Calculated properties

1. Zn6WTeN8 (Pm), C substituting for N (site 3 of 6), 6.25% C: GGA-PBEsol computed widest gap in the density of states around E_F 0.834 eV, computed E_LUMO − E_HOMO 0.000 eV
2. diamond (carbon), (110) surface, 3.8 Å slab, dangling bonds saturated with H: r²SCAN distance between the slab's top and bottom atomic planes, not counting H 2.470 Å, minimum interatomic distance excluding H atoms 1.523 Å